{"compound": "HfCd8Sn4Ge3P16", "space_group": "I-4", "method": "r2SCANh", "calculated band gap including spin-orbit coupling [eV]": 1.75, "density ρ [g/cm^3]": 4.86, "signed distance to the hull of all other phases (positive above) [meV/atom]": 44}
{"compound": "ordered Sr0.125Ca0.875Ge2O5", "space_group": "Cm, No. 8", "method": "r2SCANh", "calculated band gap including spin-orbit coupling [eV]": 4.71, "density ρ [g/cm^3]": 5.19, "signed distance to the hull of all other phases (positive above) [meV/atom]": 7}
{"compound": "Ag16BiAl15Se8S24", "space_group": "P1, No. 1", "method": "HSE06", "calculated band gap including spin-orbit coupling [eV]": 2.21, "density ρ [g/cm^3]": 4.30, "signed distance to the hull of all other phases (positive above) [meV/atom]": 24}
{"compound": "BiIn31Se32S16", "space_group": "Cm, No. 8", "method": "HSEsol", "calculated band gap including spin-orbit coupling [eV]": 2.06, "density ρ [g/cm^3]": 4.30, "signed distance to the hull of all other phases (positive above) [meV/atom]": 65}
{"compound": "YAl7Si16O40(O2)4", "space_group": "P1, No. 1", "method": "HSE06", "calculated band gap including spin-orbit coupling [eV]": 5.44}
{"compound": "Sc7Al24SbN32", "space_group": "Cmm2, No. 35", "method": "r2SCANh", "calculated band gap including spin-orbit coupling [eV]": 0.97, "density ρ [g/cm^3]": 3.49, "signed distance to the hull of all other phases (positive above) [meV/atom]": 247}
{"compound": "BiIn24As7O56", "space_group": "C2, No. 5", "method": "HSE06", "calculated band gap including spin-orbit coupling [eV]": 2.32}
{"compound": "PbZn26O27", "space_group": "F-43m, No. 216", "method": "HSE06", "calculated band gap including spin-orbit coupling [eV]": 1.57, "density ρ [g/cm^3]": 5.90, "signed distance to the hull of all other phases (positive above) [meV/atom]": 39}